Relaxed structures from a DFT study of F on C's site at the C core of the basal 90° Shockley partial in SiC (P63mc)

They can include metastable forms and reference structures, such as a clean host or a free molecule. Learned potentials proposed many of the starting structures, and made any amorphous part.

The defect in the dipole's cell (C447FSi448, net moment 1 μB), relaxed in r2SCAN:
896
Lattice="19.5304 -20.1947 -1.4829 17.7455 20.1947 1.5496 0 0 12.3107" pbc="T T T"
C 19.095 -17.973 -0.005
Si 20.895 -17.348 0.004
C 20.984 -15.454 0.017
C 15.688 -15.425 -0.001
Si 17.463 -14.804 0.009
Si 22.778 -14.83 0.023
C 17.5 -12.91 0.024
C 22.817 -12.924 0.038
Si 15.737 -12.277 0.02
Si 21.043 -12.29 0.035
C 10.431 -10.413 0.02
C 15.737 -10.398 0.031
C 21.054 -10.394 0.046
Si 13.964 -9.779 0.027
Si 19.274 -9.763 0.042
C 8.649 -7.95 0.005
C 13.943 -7.9 0.036
Si 10.42 -7.35 0.022
Si 15.699 -7.261 0.046
C 10.418 -5.498 0.029
C 31.806 -5.319 0.036
Si 6.894 -4.936 -0.014
Si 12.161 -4.834 0.049
Si 28.176 -4.577 0.041
C 6.907 -3.128 -0.032
C 33.723 -2.814 0.011
C 28.165 -2.603 0.007
Si 5.281 -2.303 -0.023
Si 31.957 -2.151 -0.01
C 8.455 -0.994 0.009
C 5.514 -0.399 -0.013
Si 26.389 -12.316 0.051
C 26.4 -10.398 0.057
Si 24.619 -9.75 0.055
C 19.253 -7.867 0.054
C 24.616 -7.833 0.066
C 29.97 -7.826 0.055
Si 21.024 -7.234 0.062
Si 26.398 -7.18 0.069
C 15.649 -5.377 0.061
C 20.972 -5.342 0.079
C 26.382 -5.258 0.082
Si 17.397 -4.73 0.071
Si 22.74 -4.695 0.09
C 12.148 -2.966 0.069
C 17.286 -2.838 0.088
C 22.625 -2.802 0.118
Si 10.409 -2.437 0.064
Si 15.49 -2.223 0.085
Si 20.8 -2.189 0.105
Si 26.225 -2.077 0.132
C 9.961 -0.626 0.11
C 15.259 -0.337 0.105
C 20.583 -0.306 0.123
Si 13.426 0.272 0.12
Si 18.779 0.321 0.105
Si 24.05 0.368 0.189
C 25.842 -0.221 0.299
Si 7.256 0.286 0.424
Si 7.911 -2.437 1.331
C 29.614 -0.195 1.31
Si 31.402 0.385 1.437
Si 18.24 -17.335 1.535
C 18.328 -15.443 1.548
Si 14.833 -14.777 1.539
Si 7.77 -7.362 1.548
C 7.784 -5.513 1.53
C 4.386 -2.898 1.51
C 30.99 -2.76 1.541
Si 2.667 -2.228 1.501
Si 34.651 -2.188 1.548
Si 29.203 -2.052 1.507
C 2.834 -0.328 1.487
C 34.855 -0.294 1.514
Si 4.623 0.279 1.491
Si 36.652 0.33 1.539
C 4.915 2.18 1.496
C 31.583 2.274 1.509
Si 6.757 2.826 1.506
Si 33.357 2.881 1.528
Si 28.166 3.022 1.529
C 6.809 4.712 1.52
C 28.18 4.87 1.544
Si 29.949 5.452 1.545
Si 10.43 10.438 1.545
C 15.794 12.305 1.538
C 21.085 12.263 1.547
Si 17.577 12.925 1.539
Si 12.238 12.974 1.534
C 22.872 14.71 1.541
C 17.628 14.816 1.525
Si 19.416 15.439 1.528
Si 14.09 15.482 1.517
C 19.519 17.334 1.514
Si 17.782 17.988 1.503
C 23.653 -15.467 1.566
Si 20.111 -14.815 1.558
C 14.858 -12.894 1.556
C 20.153 -12.916 1.571
C 25.487 -12.933 1.591
Si 13.092 -12.271 1.553
Si 18.384 -12.286 1.566
Si 23.711 -12.293 1.583
C 13.089 -10.404 1.564
C 18.39 -10.397 1.577
C 23.724 -10.389 1.592
Si 11.313 -9.803 1.561
Si 16.615 -9.767 1.573
Si 21.942 -9.756 1.589
Si 27.291 -9.749 1.599
C 11.301 -7.94 1.565
C 16.59 -7.877 1.584
C 21.929 -7.853 1.6
C 27.295 -7.821 1.605
Si 13.057 -7.301 1.579
Si 18.354 -7.246 1.593
Si 23.707 -7.212 1.607
Si 29.077 -7.172 1.593
C 13.025 -5.431 1.595
C 18.299 -5.358 1.608
C 23.667 -5.313 1.624
C 29.088 -5.237 1.582
Si 9.548 -4.918 1.571
Si 14.758 -4.756 1.603
Si 20.058 -4.717 1.62
Si 30.918 -4.661 1.572
Si 25.446 -4.647 1.631
C 9.591 -3.082 1.589
C 14.663 -2.862 1.624
C 19.94 -2.823 1.64
Si 12.877 -2.27 1.624
Si 18.133 -2.204 1.63
C 17.926 -0.318 1.64
Si 16.111 0.305 1.636
C 10.487 2.075 1.603
C 15.947 2.199 1.616
C 21.255 2.228 1.632
C 26.43 2.39 1.637
Si 12.296 2.759 1.606
Si 17.709 2.835 1.617
Si 22.992 2.876 1.638
C 12.236 4.665 1.583
C 17.621 4.723 1.599
C 22.926 4.761 1.607
Si 8.628 5.293 1.555
Si 14.023 5.327 1.586
Si 19.385 5.363 1.6
Si 24.667 5.432 1.595
C 8.639 7.222 1.552
C 13.994 7.236 1.571
C 19.343 7.255 1.581
C 24.646 7.302 1.578
C 29.955 7.321 1.561
Si 12.207 7.864 1.563
Si 17.562 7.876 1.576
Si 22.872 7.893 1.58
Si 28.182 7.924 1.563
C 12.207 9.777 1.551
C 17.55 9.766 1.56
C 22.857 9.764 1.566
Si 15.776 10.404 1.554
Si 21.084 10.385 1.562
Si 26.399 10.382 1.565
Si 22.855 12.855 1.551
C 25.353 -2.748 1.667
Si 23.491 -2.158 1.662
C 12.531 -0.389 1.663
C 23.224 -0.28 1.713
Si 10.617 0.161 1.702
Si 21.426 0.337 1.666
Si 26.623 0.545 1.882
Si 7.202 0.339 2.809
Si 28.828 0.549 2.813
Si 6.93 -4.835 3.036
C 7.01 -2.939 2.959
Si 5.297 -2.254 3.022
C 5.439 -0.358 3.026
C 32.223 -0.264 2.992
Si 2.017 0.317 3.031
Si 34.018 0.348 3.045
C 2.223 2.21 3.031
C 29.007 2.396 3.047
Si 4.037 2.83 3.037
C 16.873 17.357 3.046
C 19.094 -17.972 3.077
Si 20.893 -17.346 3.089
C 20.982 -15.452 3.099
C 15.688 -15.425 3.077
Si 17.463 -14.803 3.088
Si 22.776 -14.828 3.109
C 17.5 -12.91 3.102
C 22.816 -12.922 3.121
Si 15.737 -12.277 3.098
Si 21.042 -12.289 3.115
Si 26.389 -12.312 3.136
C 10.431 -10.413 3.098
C 15.738 -10.398 3.109
C 21.053 -10.394 3.124
C 26.4 -10.396 3.138
Si 13.965 -9.78 3.106
Si 19.274 -9.763 3.12
Si 24.619 -9.749 3.135
C 8.65 -7.953 3.091
C 13.944 -7.903 3.116
C 19.253 -7.867 3.131
C 24.615 -7.833 3.144
C 29.97 -7.825 3.133
Si 10.42 -7.353 3.106
Si 15.699 -7.262 3.124
Si 21.024 -7.234 3.14
Si 26.398 -7.179 3.147
C 10.411 -5.503 3.117
C 15.65 -5.378 3.139
C 31.805 -5.318 3.114
Si 12.139 -4.819 3.131
Si 17.398 -4.73 3.149
Si 28.176 -4.577 3.118
C 33.721 -2.814 3.091
C 28.166 -2.603 3.084
Si 31.956 -2.151 3.069
C 7.631 2.194 3.05
C 13.246 2.165 3.146
C 34.199 2.238 3.068
Si 9.522 2.692 3.119
Si 15.024 2.813 3.146
Si 30.765 2.944 3.054
C 9.526 4.629 3.106
C 14.94 4.706 3.129
C 20.282 4.736 3.143
C 25.548 4.833 3.136
C 30.812 4.817 3.08
Si 11.321 5.296 3.115
Si 5.922 5.354 3.063
Si 16.715 5.35 3.132
Si 22.036 5.381 3.142
Si 27.303 5.468 3.093
C 11.313 7.22 3.103
C 16.674 7.249 3.116
C 22 7.266 3.122
C 27.298 7.328 3.1
Si 9.533 7.868 3.092
Si 14.888 7.87 3.108
Si 20.223 7.879 3.119
Si 25.523 7.913 3.113
C 9.538 9.789 3.085
C 14.882 9.769 3.094
C 20.206 9.761 3.105
C 25.514 9.774 3.107
Si 13.105 10.416 3.088
Si 18.437 10.398 3.097
Si 23.739 10.38 3.105
C 23.739 12.249 3.092
C 13.122 12.327 3.075
C 18.449 12.292 3.082
Si 14.914 12.941 3.074
Si 20.225 12.907 3.083
C 14.965 14.837 3.06
C 20.269 14.794 3.071
Si 22.047 15.402 3.071
Si 16.765 15.459 3.062
C 20.972 -5.342 3.156
C 26.382 -5.258 3.159
Si 22.74 -4.695 3.168
C 12.082 -2.931 3.156
C 17.286 -2.837 3.166
C 22.626 -2.802 3.195
Si 10.311 -2.398 3.163
Si 15.491 -2.221 3.162
Si 20.8 -2.189 3.181
Si 26.225 -2.077 3.21
C 15.249 -0.336 3.172
C 20.585 -0.306 3.198
Si 13.406 0.27 3.186
Si 18.782 0.321 3.176
C 18.615 2.213 3.158
C 23.87 2.259 3.184
Si 20.365 2.85 3.165
Si 25.571 2.971 3.174
Si 24.05 0.369 3.266
C 9.834 -0.558 3.377
C 25.843 -0.221 3.377
C 8.255 -0.527 4.062
C 29.613 -0.195 4.389
Si 7.88 -2.357 4.487
Si 31.401 0.386 4.516
Si 18.239 -17.335 4.615
C 18.327 -15.443 4.627
Si 14.832 -14.777 4.617
Si 20.11 -14.815 4.638
C 14.857 -12.894 4.634
Si 13.092 -12.27 4.631
Si 18.384 -12.285 4.645
C 13.088 -10.404 4.642
Si 11.314 -9.802 4.639
C 11.303 -7.94 4.645
Si 7.764 -7.335 4.618
C 7.774 -5.471 4.598
Si 30.918 -4.661 4.65
C 4.423 -2.883 4.572
C 30.99 -2.76 4.62
Si 2.691 -2.221 4.576
Si 34.652 -2.188 4.626
Si 29.202 -2.051 4.585
C 2.866 -0.322 4.57
C 34.855 -0.294 4.592
Si 4.673 0.3 4.561
Si 36.652 0.331 4.618
C 4.917 2.194 4.575
C 31.582 2.275 4.587
Si 6.755 2.82 4.575
Si 33.356 2.881 4.607
Si 28.166 3.022 4.607
C 6.81 4.712 4.606
C 28.18 4.87 4.622
Si 8.627 5.297 4.634
Si 29.949 5.452 4.623
C 8.639 7.225 4.631
C 13.996 7.239 4.649
C 29.955 7.321 4.639
Si 12.208 7.866 4.639
Si 28.182 7.924 4.641
C 12.207 9.778 4.628
C 17.55 9.768 4.638
C 22.857 9.764 4.646
Si 10.43 10.439 4.623
Si 15.776 10.405 4.63
Si 21.09 10.394 4.639
Si 26.399 10.381 4.647
C 15.795 12.306 4.616
C 21.098 12.28 4.624
Si 17.578 12.927 4.617
Si 22.872 12.885 4.625
Si 12.238 12.974 4.612
C 17.631 14.818 4.604
C 22.905 14.764 4.609
Si 19.419 15.443 4.606
Si 14.089 15.483 4.595
C 19.525 17.34 4.595
Si 17.784 17.99 4.585
C 17.963 19.887 4.567
C 23.659 -15.471 4.651
C 20.152 -12.916 4.65
C 25.49 -12.942 4.675
Si 23.713 -12.297 4.665
C 18.39 -10.397 4.655
C 23.726 -10.392 4.671
Si 16.615 -9.767 4.651
Si 21.943 -9.758 4.667
Si 27.292 -9.747 4.679
C 16.592 -7.878 4.662
C 21.929 -7.854 4.678
C 27.295 -7.82 4.683
Si 13.057 -7.298 4.654
Si 18.355 -7.246 4.671
Si 23.708 -7.212 4.685
Si 29.077 -7.171 4.671
C 13.024 -5.425 4.667
C 18.301 -5.359 4.685
C 23.667 -5.313 4.702
C 29.088 -5.237 4.66
Si 9.539 -4.9 4.652
Si 14.758 -4.755 4.679
Si 20.059 -4.717 4.697
Si 25.446 -4.647 4.708
C 9.553 -3.063 4.686
C 14.661 -2.862 4.697
C 19.943 -2.824 4.716
C 25.353 -2.747 4.745
Si 12.877 -2.264 4.7
Si 18.138 -2.204 4.704
Si 23.491 -2.158 4.739
C 17.934 -0.318 4.709
Si 16.125 0.307 4.699
Si 21.425 0.337 4.743
C 10.513 2.088 4.672
C 15.951 2.201 4.685
C 21.255 2.228 4.71
C 26.43 2.39 4.715
Si 12.312 2.77 4.676
Si 17.712 2.836 4.691
Si 22.991 2.876 4.716
C 12.244 4.673 4.659
C 17.623 4.725 4.674
C 22.926 4.761 4.685
Si 14.028 5.331 4.662
Si 19.386 5.364 4.677
Si 24.667 5.432 4.674
C 19.343 7.255 4.66
C 24.646 7.302 4.656
Si 17.563 7.877 4.653
Si 22.872 7.893 4.659
C 12.579 -0.38 4.752
C 23.223 -0.28 4.79
Si 10.7 0.183 4.826
Si 26.622 0.545 4.96
Si 7.49 0.241 5.801
Si 28.827 0.55 5.891
C 5.616 -0.358 6.034
Si 6.935 -4.825 6.131
C 7.018 -2.941 6.081
Si 5.324 -2.255 6.098
Si 31.956 -2.151 6.147
C 32.224 -0.264 6.07
Si 2.024 0.319 6.097
Si 34.02 0.348 6.124
C 7.696 2.123 6.06
C 2.234 2.211 6.112
C 34.199 2.238 6.147
C 29.006 2.396 6.125
Si 4.056 2.828 6.12
Si 30.765 2.944 6.132
C 14.966 14.838 6.138
C 20.282 14.801 6.145
Si 22.063 15.418 6.144
Si 16.767 15.46 6.14
C 16.875 17.358 6.125
C 19.097 -17.973 6.154
Si 20.898 -17.351 6.167
C 20.983 -15.456 6.177
C 15.687 -15.425 6.155
Si 17.461 -14.803 6.166
Si 22.778 -14.834 6.189
C 17.499 -12.909 6.18
C 22.816 -12.928 6.199
Si 15.737 -12.277 6.175
Si 21.043 -12.291 6.193
Si 26.392 -12.315 6.214
C 10.427 -10.408 6.176
C 15.737 -10.397 6.187
C 21.054 -10.395 6.202
C 26.401 -10.397 6.216
Si 13.964 -9.778 6.183
Si 19.275 -9.764 6.198
Si 24.621 -9.751 6.213
C 8.644 -7.932 6.165
C 13.944 -7.899 6.193
C 19.254 -7.867 6.209
C 24.616 -7.834 6.222
C 29.971 -7.825 6.211
Si 10.42 -7.345 6.181
Si 15.7 -7.261 6.201
Si 21.025 -7.234 6.218
Si 26.398 -7.179 6.225
C 10.412 -5.493 6.192
C 15.652 -5.378 6.215
C 20.973 -5.343 6.233
C 26.382 -5.258 6.237
C 31.806 -5.318 6.192
Si 12.147 -4.82 6.208
Si 17.4 -4.731 6.225
Si 22.741 -4.696 6.245
Si 28.176 -4.577 6.196
C 12.103 -2.941 6.233
C 17.292 -2.839 6.241
C 33.722 -2.814 6.169
C 28.165 -2.603 6.162
Si 10.344 -2.409 6.242
Si 15.501 -2.223 6.234
C 15.296 -0.336 6.239
Si 13.49 0.281 6.243
C 13.273 2.175 6.215
C 18.613 2.214 6.236
Si 9.57 2.706 6.178
Si 15.041 2.823 6.219
Si 20.364 2.85 6.243
C 9.54 4.636 6.181
C 14.95 4.713 6.205
C 20.282 4.736 6.221
C 25.548 4.833 6.214
C 30.811 4.818 6.158
Si 5.933 5.338 6.15
Si 11.334 5.305 6.191
Si 16.721 5.355 6.208
Si 22.036 5.382 6.22
Si 27.302 5.469 6.171
C 11.317 7.226 6.181
C 16.678 7.252 6.193
C 22 7.267 6.201
C 27.297 7.329 6.178
Si 9.536 7.87 6.169
Si 14.892 7.875 6.185
Si 20.223 7.883 6.196
Si 25.522 7.916 6.192
C 9.539 9.791 6.163
C 14.883 9.772 6.171
C 20.209 9.766 6.181
C 25.513 9.777 6.187
Si 13.106 10.418 6.164
Si 18.439 10.401 6.174
Si 23.74 10.388 6.181
C 13.123 12.329 6.152
C 18.455 12.296 6.159
C 23.741 12.261 6.166
Si 14.915 12.943 6.152
Si 20.232 12.914 6.16
C 22.626 -2.802 6.273
Si 20.801 -2.189 6.259
Si 26.225 -2.077 6.288
C 20.584 -0.306 6.275
Si 18.781 0.321 6.252
Si 24.049 0.368 6.344
C 23.869 2.259 6.262
Si 25.571 2.971 6.251
C 9.981 -0.571 6.467
C 25.842 -0.221 6.455
C 8.458 -0.518 7.142
C 29.613 -0.195 7.466
C 4.428 -2.907 7.637
Si 7.904 -2.337 7.612
Si 2.704 -2.227 7.646
C 2.894 -0.328 7.61
Si 4.741 0.291 7.584
Si 31.401 0.386 7.593
C 4.97 2.171 7.65
Si 6.832 2.733 7.637
C 17.968 19.887 7.641
Si 18.239 -17.335 7.69
C 18.326 -15.443 7.704
Si 14.832 -14.776 7.695
Si 20.109 -14.816 7.714
C 25.495 -12.96 7.746
C 14.857 -12.894 7.711
C 20.151 -12.917 7.727
Si 13.092 -12.27 7.708
Si 18.384 -12.286 7.722
Si 23.718 -12.304 7.739
C 13.088 -10.404 7.719
C 18.39 -10.397 7.733
C 23.729 -10.396 7.747
Si 11.314 -9.801 7.715
Si 16.616 -9.767 7.729
Si 21.945 -9.76 7.744
C 11.303 -7.938 7.719
C 16.592 -7.878 7.739
Si 7.763 -7.323 7.702
Si 13.057 -7.295 7.732
Si 18.356 -7.247 7.748
Si 29.078 -7.171 7.749
C 7.773 -5.454 7.692
C 13.026 -5.421 7.747
C 29.088 -5.237 7.737
Si 9.544 -4.897 7.733
Si 30.918 -4.661 7.728
C 30.99 -2.76 7.697
Si 34.656 -2.188 7.702
Si 29.202 -2.051 7.663
C 34.861 -0.294 7.67
Si 36.662 0.329 7.695
C 10.573 2.109 7.733
C 31.581 2.275 7.665
Si 12.353 2.792 7.747
Si 33.355 2.881 7.685
Si 28.165 3.022 7.685
C 6.841 4.656 7.678
C 12.263 4.689 7.735
C 28.179 4.87 7.7
Si 8.642 5.296 7.709
Si 14.042 5.341 7.739
Si 29.948 5.453 7.7
C 8.642 7.224 7.707
C 14.002 7.246 7.726
C 19.344 7.257 7.737
C 24.645 7.303 7.734
C 29.954 7.323 7.717
Si 12.215 7.873 7.716
Si 17.564 7.879 7.73
Si 22.872 7.897 7.736
Si 28.18 7.927 7.718
C 12.21 9.783 7.705
C 17.551 9.769 7.715
C 22.859 9.769 7.723
Si 10.431 10.44 7.701
Si 15.777 10.407 7.708
Si 21.091 10.397 7.717
Si 26.396 10.393 7.723
C 15.796 12.308 7.693
C 21.101 12.283 7.701
Si 17.581 12.928 7.695
Si 22.874 12.89 7.701
Si 12.239 12.974 7.689
C 17.636 14.819 7.68
C 22.912 14.765 7.683
Si 19.426 15.444 7.681
Si 14.09 15.483 7.673
C 19.537 17.339 7.665
Si 17.793 17.99 7.659
Si 27.293 -9.747 7.755
C 21.93 -7.855 7.755
C 27.295 -7.82 7.761
Si 23.708 -7.213 7.763
C 18.302 -5.359 7.763
C 23.667 -5.313 7.78
Si 14.764 -4.757 7.756
Si 20.06 -4.717 7.774
Si 25.445 -4.647 7.786
C 9.563 -3.066 7.76
C 14.678 -2.866 7.773
C 19.945 -2.824 7.794
C 25.352 -2.748 7.823
Si 12.903 -2.268 7.771
Si 18.14 -2.205 7.782
Si 23.49 -2.159 7.818
C 12.713 -0.377 7.797
C 17.939 -0.319 7.791
Si 10.937 0.204 7.835
Si 16.133 0.309 7.784
Si 21.423 0.336 7.822
C 15.952 2.202 7.767
C 21.253 2.228 7.788
C 26.43 2.39 7.793
Si 17.713 2.837 7.771
Si 22.991 2.876 7.794
C 17.624 4.726 7.753
C 22.925 4.761 7.763
Si 19.387 5.365 7.755
Si 24.667 5.433 7.751
C 23.222 -0.281 7.868
Si 26.622 0.545 8.037
Si 8.43 0.308 8.849
Si 28.827 0.55 8.969
C 32.224 -0.264 9.146
C 7.866 2.112 9.138
C 19.098 -17.974 9.226
Si 20.9 -17.353 9.235
C 20.984 -15.457 9.249
C 15.687 -15.425 9.232
Si 17.461 -14.803 9.243
C 8.649 -7.945 9.235
Si 6.948 -4.784 9.235
C 7.048 -2.842 9.248
C 33.723 -2.815 9.244
C 28.165 -2.603 9.24
Si 5.271 -2.311 9.208
Si 31.957 -2.151 9.223
C 5.191 -0.484 9.163
Si 2.059 0.307 9.174
Si 34.02 0.348 9.199
C 2.247 2.2 9.183
C 34.199 2.238 9.223
C 29.006 2.396 9.203
Si 4.073 2.803 9.189
Si 30.764 2.944 9.21
C 4.136 4.706 9.205
C 30.811 4.818 9.235
Si 5.945 5.307 9.216
Si 27.302 5.469 9.248
Si 9.538 7.868 9.248
C 9.54 9.789 9.241
C 14.884 9.773 9.249
Si 13.107 10.418 9.243
C 13.124 12.329 9.23
C 18.455 12.295 9.237
C 23.741 12.269 9.246
Si 14.916 12.943 9.229
Si 20.232 12.914 9.238
C 14.967 14.838 9.214
C 20.283 14.798 9.223
Si 22.064 15.41 9.215
Si 16.769 15.46 9.216
C 16.88 17.358 9.199
Si 22.779 -14.837 9.256
C 17.499 -12.91 9.257
C 22.816 -12.93 9.272
Si 15.737 -12.277 9.253
Si 21.043 -12.292 9.268
Si 26.393 -12.317 9.285
C 10.43 -10.411 9.252
C 15.738 -10.398 9.264
C 21.054 -10.396 9.279
C 26.401 -10.399 9.29
Si 13.965 -9.78 9.26
Si 19.275 -9.764 9.275
Si 24.621 -9.752 9.289
C 13.946 -7.902 9.268
C 19.253 -7.867 9.287
C 24.616 -7.834 9.3
C 29.971 -7.825 9.289
Si 10.422 -7.349 9.256
Si 15.701 -7.262 9.279
Si 21.025 -7.235 9.296
Si 26.399 -7.179 9.302
C 10.414 -5.5 9.265
C 15.655 -5.379 9.293
C 20.972 -5.343 9.312
C 26.382 -5.258 9.315
C 31.806 -5.318 9.269
Si 12.139 -4.806 9.282
Si 17.402 -4.732 9.303
Si 22.74 -4.696 9.323
Si 28.176 -4.577 9.274
C 12.084 -2.912 9.301
C 17.297 -2.839 9.319
Si 10.313 -2.349 9.296
Si 15.508 -2.222 9.314
Si 20.8 -2.19 9.338
C 15.299 -0.335 9.333
Si 13.494 0.281 9.349
Si 18.78 0.321 9.336
C 13.268 2.176 9.306
C 18.612 2.213 9.316
C 23.869 2.259 9.34
Si 9.655 2.781 9.262
Si 15.039 2.822 9.305
Si 20.363 2.85 9.322
Si 25.571 2.971 9.329
C 9.575 4.674 9.256
C 14.95 4.714 9.285
C 20.282 4.736 9.299
C 25.548 4.833 9.291
Si 11.356 5.327 9.27
Si 16.721 5.355 9.288
Si 22.035 5.382 9.297
C 11.326 7.238 9.257
C 16.678 7.252 9.271
C 21.999 7.268 9.277
C 27.296 7.33 9.256
Si 14.893 7.876 9.264
Si 20.224 7.884 9.274
Si 25.522 7.917 9.268
C 20.209 9.768 9.258
C 25.512 9.779 9.261
Si 18.439 10.401 9.252
Si 23.74 10.393 9.259
C 22.625 -2.802 9.351
Si 26.225 -2.077 9.365
C 10.075 -0.441 9.351
C 20.583 -0.306 9.356
Si 24.049 0.368 9.422
C 25.841 -0.221 9.532
F 7.417 -0.327 9.943
C 29.614 -0.195 10.544
Si 2.681 -2.231 10.738
Si 29.203 -2.052 10.74
C 2.863 -0.333 10.741
C 34.861 -0.295 10.742
Si 31.402 0.386 10.67
C 4.963 2.149 10.721
C 31.582 2.275 10.742
Si 6.836 2.685 10.716
C 6.845 4.631 10.742
Si 14.091 15.482 10.75
C 19.539 17.34 10.74
Si 17.796 17.989 10.733
C 17.989 19.885 10.714
Si 18.24 -17.336 10.765
C 23.661 -15.479 10.792
C 18.327 -15.444 10.78
Si 14.832 -14.777 10.773
Si 20.111 -14.817 10.789
C 25.492 -12.951 10.813
C 14.857 -12.894 10.789
C 20.152 -12.917 10.803
Si 13.092 -12.271 10.786
Si 18.384 -12.286 10.799
Si 23.715 -12.301 10.812
C 13.089 -10.404 10.796
C 18.39 -10.397 10.81
C 23.727 -10.394 10.824
Si 11.314 -9.803 10.793
Si 16.615 -9.767 10.806
Si 21.944 -9.759 10.821
Si 27.292 -9.749 10.832
C 11.304 -7.941 10.796
C 16.591 -7.878 10.818
C 21.93 -7.855 10.833
C 27.295 -7.821 10.838
Si 7.769 -7.348 10.769
Si 13.058 -7.299 10.804
Si 18.355 -7.246 10.827
Si 23.708 -7.213 10.84
Si 29.077 -7.172 10.827
C 7.783 -5.492 10.76
C 13.028 -5.427 10.813
C 18.301 -5.358 10.842
C 29.088 -5.237 10.815
Si 9.546 -4.9 10.798
Si 14.762 -4.756 10.83
Si 30.918 -4.661 10.805
C 9.588 -3.062 10.828
C 4.393 -2.921 10.754
C 14.675 -2.863 10.844
C 30.99 -2.76 10.774
Si 12.897 -2.265 10.845
Si 34.655 -2.189 10.778
Si 4.692 0.268 10.751
Si 36.661 0.328 10.765
C 10.543 2.112 10.84
Si 12.331 2.783 10.844
Si 33.356 2.881 10.762
Si 28.165 3.022 10.762
C 12.256 4.684 10.817
C 17.622 4.725 10.832
C 22.925 4.761 10.84
C 28.179 4.87 10.777
Si 8.64 5.286 10.788
Si 14.036 5.337 10.821
Si 19.386 5.364 10.833
Si 24.667 5.433 10.828
Si 29.948 5.452 10.778
C 8.641 7.218 10.785
C 14.001 7.243 10.805
C 19.343 7.255 10.814
C 24.646 7.303 10.811
C 29.955 7.322 10.794
Si 12.213 7.871 10.799
Si 17.563 7.878 10.809
Si 22.872 7.895 10.812
Si 28.181 7.925 10.796
C 12.209 9.782 10.785
C 17.55 9.767 10.792
C 22.858 9.767 10.798
Si 10.431 10.439 10.779
Si 15.777 10.406 10.787
Si 21.092 10.398 10.795
Si 26.398 10.386 10.797
C 15.795 12.307 10.771
C 21.103 12.287 10.78
Si 17.579 12.927 10.772
Si 22.879 12.9 10.783
Si 12.239 12.974 10.767
C 17.635 14.819 10.757
C 22.917 14.786 10.771
Si 19.425 15.442 10.758
C 23.667 -5.313 10.857
Si 20.059 -4.717 10.853
Si 25.445 -4.647 10.864
C 19.943 -2.824 10.873
C 25.352 -2.748 10.901
Si 18.137 -2.204 10.864
Si 23.49 -2.159 10.896
C 12.628 -0.378 10.884
C 17.933 -0.319 10.877
C 23.222 -0.28 10.946
Si 10.784 0.198 10.913
Si 16.124 0.307 10.876
Si 21.424 0.337 10.901
C 15.948 2.2 10.852
C 21.254 2.228 10.866
C 26.43 2.39 10.87
Si 17.71 2.836 10.852
Si 22.991 2.876 10.872
Si 7.912 -2.355 10.956
Si 26.623 0.545 11.115
Si 28.828 0.55 12.046
C 32.225 -0.264 12.223
Si 2.009 0.315 12.259
Si 34.022 0.347 12.275
C 7.68 2.106 12.302
C 2.234 2.206 12.257
C 34.2 2.237 12.299
C 29.006 2.396 12.28
Si 4.06 2.818 12.258
Si 30.765 2.944 12.287
C 9.532 4.624 12.339
C 30.812 4.817 12.313
Si 5.937 5.324 12.275
Si 11.326 5.297 12.348
Si 27.302 5.468 12.326
C 11.315 7.221 12.335
C 16.676 7.249 12.349
C 27.297 7.329 12.333
Si 9.534 7.866 12.325
Si 14.89 7.872 12.343
Si 20.223 7.88 12.35
Si 25.523 7.915 12.345
C 9.538 9.788 12.317
C 14.883 9.771 12.328
C 20.207 9.762 12.333
C 25.514 9.775 12.338
Si 13.106 10.417 12.322
Si 18.437 10.398 12.329
Si 23.739 10.385 12.335
C 13.123 12.328 12.309
C 18.45 12.291 12.313
C 23.74 12.257 12.323
Si 14.915 12.942 12.307
Si 20.225 12.906 12.316
C 14.966 14.837 12.292
C 20.27 14.79 12.303
Si 22.048 15.394 12.314
Si 16.767 15.46 12.292
C 16.878 17.357 12.274
C 13.253 2.168 12.392
C 18.613 2.213 12.395
C 23.87 2.259 12.417
Si 9.548 2.685 12.354
Si 15.028 2.815 12.387
Si 20.364 2.85 12.399
Si 25.571 2.971 12.406
C 14.943 4.708 12.365
C 20.281 4.736 12.377
C 25.548 4.833 12.369
Si 16.717 5.351 12.367
Si 22.035 5.381 12.375
C 21.999 7.267 12.354
C 17.958 19.885 13.796
